Cu2GaAlO4(001) (Pnnm), film 7.3 angstroms in thickness / PBE / ionisation energy: 4.61 eV
wurtzite InAs(10-10) (P63mc), film 7.5 angstroms in thickness / PBE0+D3(BJ) / ionisation energy: 5.60 eV; vs measured: InAs (F-43m): ionisation energy 5.3 eV (photoemission threshold)
Mg3SSe2(11-20) (P3m1), film 8.3 angstroms in thickness / rSCAN / ionisation energy: 6.55 eV
ScCdInO4 (R3m), (11-20) surface, 8.5 Å film / PBE0 / ionisation energy: 6.68 eV
tetragonal LiInO2(110), film 4.6 angstroms in thickness / rVV10 / ionisation energy: 5.16 eV
4H-ZnS(11-20), film 3.8 angstroms in thickness / r2SCAN / ionisation energy: 6.42 eV; vs measured: ZnS (phase not stated): ionisation energy 7.5 eV (photothreshold)
sinoite (Si2N2O), (010) face, film 5.5 angstroms in thickness / PBE / ionisation energy: 6.37 eV
ordered InAs0.4Sb0.6(11-20) (R3m), film 9.0 angstroms in thickness / r2SCAN / ionisation energy: 4.91 eV